one Cd atom on a free-standing pristine HfSe₂ monolayer with the octahedral 1T structure
functional: r2SCAN+rVV10
remark: this method missed its lab check; may not be converged
E_TS (through-sheet penetration, free atom = 0): 3.61 eV
E_f of the penetration transition state (μ_Cd = bulk Cd): 4.94 eV

one Hf atom on free-standing monolayer 1H-WS2 with O in place of one S of the upper face
functional: RPBE on r2SCAN+rVV10 geometries
remark: the same calculation in r2SCAN+rVV10 missed its lab check
E_TS (through-sheet penetration, free atom = 0): 1.38 eV
ΔE_TS for passing through the sheet (ref. adatom on pristine sheet): 2.71 eV

1T-SnS₂ monolayer, free-standing, with one top-side S point vacancy and one Zn atom
functional: RPBE on r2SCAN+rVV10 geometries
remark: the same calculation in r2SCAN+rVV10 missed its lab check; may not be converged
E_TS (through-sheet penetration, free atom = 0): 0.53 eV
ΔE_TS for passing through the sheet (ref. adatom on pristine sheet): 0.89 eV

one vanadium atom on an unsupported 1T-HfSe₂ monolayer with two selenium vacancies, one on each side, at the closest possible distance
functional: rev-vdW-DF2 on r2SCAN+rVV10 geometries
remark: the same calculation in r2SCAN+rVV10 missed its lab check; the top is a crossing of two electronic states; the empty opening is metastable
E_TS (through-sheet penetration, free atom = 0): -3.08 eV
ΔE_TS for passing through the sheet (ref. adatom on pristine sheet): 0.51 eV

one Mn atom on free-standing monolayer 1H-MoTe2 with one Te vacancy in the upper face
functional: r2SCAN+rVV10
remark: this method missed its lab check; the path didn't fully converge
E_TS (through-sheet penetration, free atom = 0): -2.04 eV
E_f of the penetration transition state (μ_Mn = bulk Mn): 1.41 eV
ΔE_TS for passing through the sheet (ref. adatom on pristine sheet): -1.19 eV

one Cr atom on freestanding graphene with a single C vacancy surrounded by 3 substitutional N atoms in place of its rim atoms
functional: rev-vdW-DF2 on r2SCAN+rVV10 geometries
remark: the same calculation in r2SCAN+rVV10 missed its lab check; the saddle is unconfirmed
E_TS (through-sheet penetration, free atom = 0): -2.15 eV
ΔE_TS for passing through the sheet (ref. adatom on pristine sheet): -1.74 eV

1T-ZrS₂ monolayer, free-standing, with one top-side S point vacancy and one Na atom
functional: RPBE on r2SCAN+rVV10 geometries
remark: the same calculation in r2SCAN+rVV10 missed its lab check
E_TS (through-sheet penetration, free atom = 0): 0.90 eV
ΔE_TS for passing through the sheet (ref. adatom on pristine sheet): 3.15 eV

one Ru atom on a free-standing trigonal-prismatic (1H) WS₂ monolayer lacking one S atom in the upper face and the S atom directly beneath it
functional: RPBE on r2SCAN+rVV10 geometries
remark: the same calculation in r2SCAN+rVV10 missed its lab check; the saddle is unconfirmed
E_TS (through-sheet penetration, free atom = 0): -0.07 eV
ΔE_TS for passing through the sheet (ref. adatom on pristine sheet): 1.86 eV

1T-PtSe₂ monolayer, free-standing, with one top-side Se point vacancy and one Hf atom
functional: HSE06+rVV10 on r2SCAN+rVV10 geometries
remark: the same calculation in r2SCAN+rVV10 missed its lab check; may not be converged
E_TS (through-sheet penetration, free atom = 0): -4.17 eV

one iridium atom on an unsupported GaS monolayer with one sulfur vacancy on the upper side
functional: HSE06+rVV10 on r2SCAN+rVV10 geometries
remark: the same calculation in r2SCAN+rVV10 missed its lab check; the highest hop lies on one face, not in the crossing
E_TS (through-sheet penetration, free atom = 0): -1.59 eV
ΔE_TS for passing through the sheet (ref. adatom on pristine sheet): 1.57 eV

one titanium atom on an unsupported 1T-HfS₂ monolayer with two sulfur vacancies, one on each side, at the closest possible distance
functional: r2SCAN+rVV10
remark: this method missed its lab check; the highest hop lies on one face, not in the crossing
E_TS (through-sheet penetration, free atom = 0): -2.69 eV
E_f of the penetration transition state (μ_Ti = bulk Ti): 2.18 eV
ΔE_TS for passing through the sheet (ref. adatom on pristine sheet): 1.40 eV

one Ni atom on free-standing monolayer 1H-MoSe2 with two Se vacancies, one in each face and as close as they can be
functional: RPBE on r2SCAN+rVV10 geometries
remark: the same calculation in r2SCAN+rVV10 missed its lab check; the top is a crossing of two electronic states
E_TS (through-sheet penetration, free atom = 0): -1.70 eV
ΔE_TS for passing through the sheet (ref. adatom on pristine sheet): 0.56 eV